Simulation summary

| compound | symmetry | system | theory | remark | result |
|---|---|---|---|---|---|
| amorphous ternary oxide containing indium and gallium in a mole ratio of 2 to 1 | - | In atom (bonded to 6 O; 3.97 Å from the defect) at interstitial H (charge -1; as H on metal; nearest metals In at 1.8 Å, In at 1.9 Å, In at 2.9 Å, In at 3.0 Å and Ga at 3.7 Å) | r2SCAN | such values missed their lab check, which had only other elements; a learned potential made the glass; usually not the lowest form at this charge | C_Q(¹¹⁵In) 247 MHz; η_Q 0.60 |
| orthorhombic TiSi | Pnma, #62 | Bi dopant on a Si site, chemical-potential range limited by precipitation of the pure elements or by vacancies forming spontaneously, without other compounds as competing phases | RPBE on r²SCAN geometries | not checked against measurements | solution energy of Bi under Ti-rich conditions, relative to bulk Bi 1.89 eV; solution energy of Bi under Si-rich conditions, relative to bulk Bi 3.37 eV |
| homogeneous gas-phase protolytic reaction between MoOCl4 and PH3 producing MoO(PH2)Cl3 and HCl | - | - | transition-state theory with Eckart tunneling on r²SCAN-D4//ωB97X-D3(BJ) | the same calculation in ωB97M-V missed its lab check on rates | log10 k_HPL at 100 °C (k in cm³/molecule/s) -21.6; log10 k_HPL at 200 °C (k in cm³/molecule/s) -19.9; log10 k_HPL at 300 °C (k in cm³/molecule/s) -18.8; log10 k_HPL at 400 °C (k in cm³/molecule/s) -17.9 |
| clean GaN(10-10) | - | C atom (bonded to 3 H and N; one of 8 alike) of intact adsorbed Sn(NMe2)4, coverage 1.01 × 10¹⁴ cm⁻² | r²SCAN ΔSCF on r²SCAN+rVV10 geometries | its lab check passed, but had no case like this | binding energy E_b of the carbon 1s level with respect to the vacuum level of the surface without adsorbates (calibrated to one measured line) 290.86 eV |
| [Co(C6H6O7)(H2O)3]⁺ in aqueous solution | - | octahedral, singlet, ligand bound by 1 alcohol OH and 2 carboxyl O, protonated at carboxyl O and coordinated alcohol O; ligand, in any protonation state: citrate | ωB97M-V/SMD//B3LYP-D4 with no outer waters | a species may have a lower form | IAO net charge q(Co) 1.48 e; IAO-based charge of coordinated citrate -1.07 e; mean IAO charge of the aqua ligands 0.20 e; maximum hydrogen IAO charge 0.452 e |
| NH2 on the (101) surface of α-cristobalite SiO2 carrying 4.9 Cl atoms per nm² | - | molecularly adsorbed at 0.61 per nm² | r²SCAN+rVV10 | at best metastable, as a reacted form is lower in r2SCAN+rVV10 | length of the shortest adsorbate-to-surface N-Si bond 1.93 Å; maximum adsorption-induced N–H bond length change -0.010 Å |
| Mn_Al at the Σ5(210)[001] STGB in NiAl (CsCl structure) | - | areal solute density 5.45 atoms/nm² | r²SCAN + Landauer transport | this method missed its lab check on pure metals' clean boundaries; what a magnetic solute adds depends strongly on the functional; may not be converged | change in specific resistance relative to the clean grain boundary 0.272 fΩ m²; specific resistance 1.09 fΩ m²; average probability of electron reflection 52.6 %; Landauer conductance per unit area 0.4827 ×10¹⁵ S/m² |
| a-HfO2 with OH coverage of 6.7 nm⁻² | - | Zr atom (in C9H17N2Zr; bonded to 2 N and 5 C, and to 2 O of the surface) of the adsorbed product of the step O-H* + ZrCp(NMe2)3 → O-Zr(C5H5)(NMe2)2* + HNMe2, coverage 0.84 × 10¹⁴ cm⁻² | r²SCAN ΔSCF on r²SCAN+rVV10 geometries | its lab check passed, but had no case like this; one small patch, and a learned potential made the glass; its calibration, in a metal, may not carry over; the product may have lower forms; less sure for a transition metal in a compound | binding energy E_b of the zirconium 3d5/2 level with respect to the vacuum level of the surface without adsorbates (calibrated to one measured line) 185.45 eV |